DFT results

r2SCAN gives Be1 Li4 N2 in R-3m an n-type DOS effective mass of 1.4 m_0, a N_C (300 K) of 4.2e+19 cm^-3, an E_CB2 − E_CB1 of 2.87 eV, a hole mass of 1.5 m_0, a hole DOS effective mass of 3.1 m_0 and a valence-band effective DOS at 300 K of 1.3e+20 cm^-3.
HSE06 predicts that B2 Mo1 O12 Pb6 in Cmcm has a calculated direct band gap of 3.00 eV, a calculated band gap including spin-orbit coupling of 2.91 eV and a calculated smallest direct gap including spin–orbit coupling (SOC) of 2.91 eV.
r2SCAN+rVV10 gives C16H16N6O12 in P-1 a mean atoms-in-molecules (AIM) charge on C of 0.34 e, a mean atoms-in-molecules (AIM) charge on H of 0.27 e, a mean atoms-in-molecules (AIM) charge on O of -0.75 e and a mean atoms-in-molecules (AIM) charge on N of -0.13 e.
r2SCAN predicts that Cl1 Mo1 Na3 O4 in P4/nmm has a band gap E_g neglecting spin-orbit coupling (r2SCAN) of 4.80 eV.